First-principles data

formula & space group & theory & result \\
\hline
In$_3$ZnAu$_4$Sr$_2$ & P$\bar{4}$m2 & r2SCAN & unscreened Drude plasma frequency ħω_p 4.96 eV; minimum unscreened plasma energy over polarizations 4.30 eV; energy of the lowest-lying plasmon 8.18 eV; LSPR quality factor −ε′/ε″ (λ = 633 nm) 0.88; fraction of incident sunlight absorbed by an opaque specimen 30 %; visible light transmittance of a 10 nm film 28 % \\
NiSrOS & P4/nmm & r²SCAN shifted to the HSE06 gap & n$_{⊥c}$ (λ = 589 nm) 2.21; refractive index at 589 nm for light polarized along c 2.19 \\
HfMnNaS$_3$ & P2$_1$/m & r2SCAN & minimum manganese–sulfur bond distance d$_{min}$ 2.31 Å; minimum hafnium–sulfur bond distance d$_{min}$ 2.55 Å; minimum sodium–sulfur bond distance d$_{min}$ 2.87 Å \\
PuPbLiBr$_6$ & P$\bar{3}$1c & r²SCAN+rVV10 & net magnetic moment μ 0.56 μ_B/atom \\